Simulation summary

PET-OMAD-S (machine-learned potential) gives VWTaC3 in P3m1, No. 156 (remark: without LO-TO splitting) a top optical phonon of 691 cm-1. PET-OMat-S (machine-learned potential) gives ScZrTe in P4/nmm (remark: without LO-TO splitting) a top optical phonon of 249 cm-1. PET-OMat-S (machine-learned potential) gives LaNiRhSn2 in P4/nmm, No. 129 (remark: without LO-TO splitting) a top optical phonon of 224 cm-1. PBEsol gives SrMgGaGe2 in I-4m2, No. 119 (remark: without LO-TO splitting) a top optical phonon of 256 cm-1. PBEsol predicts that ordered Ta0.5Nb0.5W in P4/mmm, No. 123 (remark: without LO-TO splitting) has a top optical phonon of 255 cm-1. MACE-MPA-0 (machine-learned potential) predicts that NiAgCu5 in R3m, No. 160 (remark: without LO-TO splitting) has a top optical phonon of 240 cm-1. PBEsol gives NbWSi2C4 in P3m1, No. 156 (remark: without LO-TO splitting) a top optical phonon of 807 cm-1. r2SCAN predicts that Hf5Co4Zn in P4/mmm, No. 123 (remark: doubtful; without LO-TO splitting) has a top optical phonon of 203 cm-1. PBEsol predicts that YFeIrSi2 in I-4m2, No. 119 (remark: without LO-TO splitting) has a top optical phonon of 443 cm-1. PET-OMat-S (machine-learned potential) gives Co3Pt3Ni2 in Immm, No. 71 (remark: without LO-TO splitting) a top optical phonon of 230 cm-1. r2SCAN+rVV10 predicts that MnSbTe in P3m1, No. 156 (remark: without LO-TO splitting) has a top optical phonon of 223 cm-1. PBEsol gives IrPt3Ni3 in R-3, No. 148 (remark: without LO-TO splitting) a top optical phonon of 251 cm-1. PET-OMat-S (machine-learned potential) gives ScZrRuCo in F-43m, No. 216 (remark: without LO-TO splitting) a top optical phonon of 250 cm-1. PET-OMAD-S (machine-learned potential) gives VW5Mo6 in Immm (remark: without LO-TO splitting) a top optical phonon of 256 cm-1. PBEsol gives InGeGaTe3 in P3m1, No. 156 (remark: without LO-TO splitting) a top optical phonon of 140 cm-1. PET-OMat-S (machine-learned potential) predicts that LaNi4Si2 in I4/mcm, No. 140 (remark: without LO-TO splitting) has a top optical phonon of 435 cm-1. r2SCAN gives FeCo3 in I4/mmm, No. 139 (remark: without LO-TO splitting) a top optical phonon of 316 cm-1. PET-OMAD-S (machine-learned potential) predicts that ordered Cd0.8Zn0.2S0.2Te0.8 in R3m, No. 160 (remark: without LO-TO splitting) has a top optical phonon of 269 cm-1. PET-MAD-S 1.6 (machine-learned potential) gives V4Pt in R-3m (remark: without LO-TO splitting) a top optical phonon of 304 cm-1. SevenNet-0+D3(BJ) (machine-learned potential) predicts that Mg2PbF6 in P-31m (remark: without LO-TO splitting) has a top optical phonon of 423 cm-1. PBEsol gives MgYCuP2 in P3m1 (remark: without LO-TO splitting) a top optical phonon of 377 cm-1. PET-OMat-S (machine-learned potential) predicts that Ir3Ni in Pmmm, No. 47 (remark: without LO-TO splitting) has a top optical phonon of 220 cm-1. PBEsol predicts that Pb4SnSe2Te3 in Imm2, No. 44 (remark: without LO-TO splitting) has a top optical phonon of 131 cm-1. PBEsol gives Ta4SnC2As in P-6m2, No. 187 (remark: without LO-TO splitting) a top optical phonon of 663 cm-1. r2SCAN gives W2Fe3Si in P63/mmc, No. 194 (remark: doubtful; without LO-TO splitting) a top optical phonon of 484 cm-1. MACE-MPA-0 (machine-learned potential) gives ScZrSi in P4/nmm, No. 129 (remark: without LO-TO splitting) a top optical phonon of 292 cm-1. PET-OMat-S (machine-learned potential) gives Sr2AlGeAs in P21/m, No. 11 (remark: without LO-TO splitting) a top optical phonon of 379 cm-1. PBEsol gives FePt4Pd4 in I4/mmm, No. 139 (remark: without LO-TO splitting) a top optical phonon of 202 cm-1. PBEsol predicts that VSnS4 in P21/c, No. 14 (remark: without LO-TO splitting) has a top optical phonon of 331 cm-1. PBEsol gives TiAu3Zn2 in P4/mmm, No. 123 (remark: without LO-TO splitting) a top optical phonon of 220 cm-1. SevenNet-0 (machine-learned potential) gives Mo6Cr7 in R-3m (remark: without LO-TO splitting) a top optical phonon of 331 cm-1. PET-OMat-S (machine-learned potential) gives MoNi2Zn in P4/mmm, No. 123 (remark: without LO-TO splitting) a top optical phonon of 252 cm-1.